Calculations on LiAlPBr (P6_3mc, #186) with PBE (remark: doubtful: it includes the strain energy of another functional's geometry) yield a formation energy of -0.2 eV/atom. With PBEsol, we obtain for IrPtNi2GeSi3 (Pm, #6) (2 + 2 superlattice) a formation energy of -0.6 eV/atom.